DFT results

formula; functional; remark; activation enthalpy at 298 K (from separated reactants, singlet path) [kJ/mol]
gas-phase reaction between OsO4 and SiH2Cl2 yielding the addition product OsO3(SiH2ClO)Cl; r2SCAN-D4//ωB97X-D3(BJ); not checked against measurements; 95.6
gas-phase protolysis PtH(MeCp)(CH3)2 + H2 → PtH2(MeCp)(CH3) + CH4; PW6B95-D3(BJ)//ωB97X-D3(BJ); "the same calculation in ωB97M-V missed its lab check on activation energies; part of the path wasn't followed, so the barrier may be higher"; 187.2